DFT results

r2SCAN, from the Fermi surface gives orthorhombic Mo2CoB2 (Immm, #71) a mean plasma energy ħω_p of 4.16 eV. r2SCAN+rVV10, from the Fermi surface gives orthorhombic Nb4As3 (Cmcm, #63) a mean plasma energy ħω_p of 2.48 eV. r2SCAN, from the Fermi surface predicts that orthorhombic Sc5SbS4 (Immm, #71) has a mean plasma energy ħω_p of 4.64 eV. r2SCAN, from the Fermi surface predicts that orthorhombic Sc2CoP (Amm2, #38) has a mean plasma energy ħω_p of 2.31 eV. r2SCAN, from the Fermi surface predicts that CsCl-type HfRu has a mean plasma energy ħω_p of 4.26 eV. r2SCAN, from the Fermi surface gives RuPt8 (I4/mmm) a mean plasma energy ħω_p of 6.01 eV. r2SCAN+rVV10, from the Fermi surface predicts that tetragonal KSrN4 (I41/amd, #141) has a mean plasma energy ħω_p of 1.79 eV. r2SCAN, from the Fermi surface gives trigonal HfNb2C3 (P-3m1, #164) a mean plasma energy ħω_p of 5.41 eV. r2SCAN+rVV10, from the Fermi surface predicts that trigonal NaSn4Se8 (P-3m1, #164) has a mean plasma energy ħω_p of 2.41 eV. r2SCAN, from the Fermi surface predicts that monoclinic Hf5N2 (C2/c, #15) has a mean plasma energy ħω_p of 2.22 eV. r2SCAN, from the Fermi surface gives hexagonal HfRu6P4 (P-6m2, #187) a mean plasma energy ħω_p of 2.86 eV. r2SCAN, from the Fermi surface predicts that cubic MgIn5S8 (F-43m, #216) has a mean plasma energy ħω_p of 2.81 eV. r2SCAN, from the Fermi surface predicts that orthorhombic MgAg5Al2 (Fmm2, #42) has a mean plasma energy ħω_p of 7.30 eV. r2SCAN+rVV10, from the Fermi surface gives AlB2-type HfB2 (P6/mmm) a mean plasma energy ħω_p of 4.73 eV. r2SCAN, from the Fermi surface predicts that MgHf4N5 (I4/m) has a mean plasma energy ħω_p of 6.21 eV. r2SCAN+rVV10, from the Fermi surface gives monoclinic Ni3Bi2Se2 (C2/m, #12) a mean plasma energy ħω_p of 3.60 eV. r2SCAN, from the Fermi surface predicts that Nb3Au2 (I4/mmm) has a mean plasma energy ħω_p of 4.22 eV. r2SCAN, from the Fermi surface predicts that rhombohedral Ni3Pb2S2 (R-3m, #166) has a mean plasma energy ħω_p of 2.03 eV. r2SCAN+rVV10, from the Fermi surface predicts that cubic Pt2Te (Fm-3m, #225) has a mean plasma energy ħω_p of 5.51 eV. r2SCAN, from the Fermi surface predicts that cubic SrCaAl4 (F-43m, #216) has a mean plasma energy ħω_p of 5.62 eV. r2SCAN, from the Fermi surface gives cubic MgAg2In (Fm-3m, #225) a mean plasma energy ħω_p of 7.84 eV. r2SCAN, from the Fermi surface gives tetragonal Ti2Nb3 (I4/mmm, #139) a mean plasma energy ħω_p of 4.45 eV. r2SCAN, from the Fermi surface predicts that Zr2NiGa3 (Cm) has a mean plasma energy ħω_p of 3.29 eV. r2SCAN, from the Fermi surface gives hexagonal Zr9Mo4Co (P63/mmc, #194) a mean plasma energy ħω_p of 1.96 eV. r2SCAN, from the Fermi surface gives hexagonal Zr4GaC3 (P63/mmc, #194) a mean plasma energy ħω_p of 3.12 eV. r2SCAN, from the Fermi surface predicts that Ca5B3N6 (Im-3m) has a mean plasma energy ħω_p of 1.94 eV. r2SCAN, from the Fermi surface predicts that orthorhombic Li3Ag (Pmmn, #59) has a mean plasma energy ħω_p of 5.91 eV. r2SCAN, from the Fermi surface gives Zr2GaC (P63/mmc) a mean plasma energy ħω_p of 3.92 eV. r2SCAN, from the Fermi surface gives orthorhombic Cu5Sn2 (Cmcm, #63) a mean plasma energy ħω_p of 7.48 eV. r2SCAN, from the Fermi surface gives cubic CaSc3AsSe3 (Pm-3m, #221) a mean plasma energy ħω_p of 4.17 eV. r2SCAN+rVV10, from the Fermi surface gives orthorhombic Sr2GeN2 (Cmce, #64) a mean plasma energy ħω_p of 0.73 eV. r2SCAN, from the Fermi surface predicts that Ti2Si3 (Fmmm) has a mean plasma energy ħω_p of 2.34 eV.